Computed values

HSE06@PBE predicts that CdPtH6 (space group R-3) (at 1.5 GPa) has a calculated minimum direct band gap of 3.209 eV.

r²SCAN+D4 predicts that CdZnBr2I2 (space group Pmm2) has a calculated band-gap energy of 2.5 eV.

PBE+D3(BJ) predicts that AlBNAs (space group P-6m2) has a m_e* of 0.15 m0.

PET-OMat-S (machine-learned potential) predicts that CoZnSiO4 (space group Imma) (+1% biaxial strain in the (100) plane) has a cell volume per atom of 10 Å^3/atom.